Simulation summary

We ran MACE-MPA-0 (machine-learned potential) on NbWV2O8 (P2/m) (-1.5% uniaxial strain along [100]) (remark: doubtful: it relaxed to a cell whose proportions differ from the given one's by over 8%) and found that its volume is 11.6 Å³ per atom.

When Cs (Im-3m) (+1.5% biaxial strain in the (111) plane) is calculated with DFT-r2SCAN, the density of states within about 0.2 eV of the Fermi level is 1.173 states/eV per atom and the mean Fermi velocity is 5.886 10⁵ m/s.

We ran PET-OMAD-S+D3(BJ) (machine-learned potential) on InAl2GaPAs3 (Pm) and found that its volume is 22.7 Å³ per atom.

When Tb2EuNi2 (C2/m, No. 12) is calculated with PBE+U, the formation energy is -0.26 eV per atom.

We ran PBE+D3 on ordered In0.75Ga0.25Te (P3m1, No. 156) ((0001) in-plane biaxial strain of -3%) and found that its hole mass (harmonic mean over directions) is 0.172 m_e, its energy relative to the unstrained cell is 12.41 meV/atom and its mean in-plane stress, positive in tension is -2.012 GPa.

We ran DFT (LDA) on ordered GaSb0.75P0.25 (P-43m, No. 215) and found that its volume is 25.9 Å³ per atom.

When TiSiC2 (R3m, No. 160) ((0001) in-plane biaxial strain of -2%) is calculated with optB88-vdW, the hole mass (harmonic mean over directions) is 1.449 m_e, the energy relative to the unstrained cell is 11.98 meV/atom and the mean in-plane stress, positive in tension is -8.276 GPa.

We ran DFT-PBEsol on Ba2TiSbS6 (P-3m1) and found that its density of states within about 0.2 eV of the Fermi level is 0.164 states/eV per atom, its elastic constant C11 is 98.86 GPa, its elastic constant C12 is 34.83 GPa, its elastic constant C13 is 14.03 GPa, its elastic constant C33 is 93.98 GPa and its elastic constant C44 is -14.86 GPa.

When CdHgZn2S4 (P3m1) (+2.4% biaxial strain in the (0001) plane) is calculated with DFT-PBEsol, the lowest optical phonon at the zone centre (negative if imaginary) is 27.60 cm⁻¹.

We ran DFT-PBEsol on Hf3Zn (Pmm2, No. 25) and found that its density of states within about 0.2 eV of the Fermi level is 0.879 states/eV per atom, its mean Fermi velocity is 2.176 10⁵ m/s, its shear modulus (Hill average) is 39.92 GPa, its Young's modulus (Hill average) is 106.5 GPa, its Poisson's ratio (Hill average) is 0.334 and its longitudinal speed of sound in a polycrystal is 3.550 km/s.

When ordered Zn0.5Cd0.5B2H8 (Cmm2, No. 35) is calculated with PET-OMat-S (machine-learned potential), the formation energy is -0.03 eV per atom.

When NiCuAl (P3m1) is calculated with MACE-MPA-0 (machine-learned potential), the bulk modulus is 131 GPa.

We ran DFT (LDA) on Hf5CN4 (R-3m) (-1.5% biaxial strain in the (0001) plane) and found that its calculated band gap is 0.00 eV.

We ran DFT-PBE on HfSiO4 (F-43m, No. 216) (remark: doubtful) and found that its hole mass (harmonic mean over directions) is 1.971 m_e.

We ran PET-MAD-S 1.6 (machine-learned potential) on WMoO6 (P4/n) (-1.2% biaxial strain in the (001) plane) and found that its volume is 13.5 Å³ per atom.

We ran DFT-PBE on ordered Ge0.25Si0.75 (P3m1, No. 156) (uniaxially strained by -0.8% along [0001]) and found that its lowest optical phonon at the zone centre (negative if imaginary) is 83.84 cm⁻¹.